DFT (r2SCAN) gives NiRh2S4 [Fd-3m] a magnetic moment per atom of 0.00 μB per atom.

DFT (r2SCAN) predicts that Na4SiSe4 [I-42m] has a magnetic moment per atom of 0.00 μB per atom.

DFT (r2SCAN) gives CoB2O4 [I-4] a magnetic moment per atom of 0.00 μB per atom.

DFT (r2SCAN) predicts that AgAlB4S8 [C2] has a magnetic moment per atom of 0.00 μB per atom.

DFT (r2SCAN) predicts that Cs4AsI [P21/m] has a magnetic moment per atom of 0.00 μB per atom.

r2SCAN+rVV10 gives RbMnP [P4/nmm] a magnetic moment per atom of 0.00 μB per atom.

DFT (PBE) gives irarsite (IrAsS) [P213] a magnetic moment per atom of 0.00 μB per atom.

DFT (r2SCAN) predicts that NbSb [Cmcm] has a magnetic moment per atom of 0.00 μB per atom.

DFT (r2SCAN) predicts that CeNi9Si4 [I4/mcm] has a magnetic moment per atom of 0.00 μB per atom.

r2SCAN+U gives Fe8O9 [R-3] a magnetic moment per atom of 0.00 μB per atom.

r2SCAN+rVV10 gives SrBeI4 [P4/nbm] a magnetic moment per atom of 0.00 μB per atom.

r2SCAN+rVV10 gives Ra7O4I6 [C2/m] a magnetic moment per atom of 0.00 μB per atom.

DFT (r2SCAN) predicts that Mg2IrH7 [R-3m] has a magnetic moment per atom of 0.00 μB per atom.

optB86b-vdW gives KLa5Bi4Te2 [P-3m1] a magnetic moment per atom of 0.00 μB per atom.

r2SCAN+U gives orthorhombic La2CoO4 [Cmce] a magnetic moment per atom of 0.00 μB per atom.

DFT (PBE) gives K2MnP [P4/nmm] a magnetic moment per atom of 0.00 μB per atom.

r2SCAN+U+rVV10 gives KNiCl3 [R-3c] a magnetic moment per atom of 0.00 μB per atom.

hybrid DFT (HSE06) gives TlSrTaO4 [Cmc21] a magnetic moment per atom of 0.00 μB per atom.

DFT (r2SCAN) predicts that Sc3UN4 [I4/mmm] has a magnetic moment per atom of 0.00 μB per atom.

PBE0 gives Li3Ni2RuO6 [C2] a magnetic moment per atom of 0.00 μB per atom.

DFT (r2SCAN) predicts that Au2In3Pb [Pn-3m] has a magnetic moment per atom of 0.00 μB per atom.

r2SCAN+U gives CoMnF4 [I41md] a magnetic moment per atom of 0.00 μB per atom.

DFT (r2SCAN) gives Ti6ZnGe [P-6m2] (remark: the magnetic order is undecided) a magnetic moment per atom of 0.01 μB per atom.

DFT (r2SCAN) predicts that TlAg3O3 [P2/c] has a magnetic moment per atom of 0.00 μB per atom.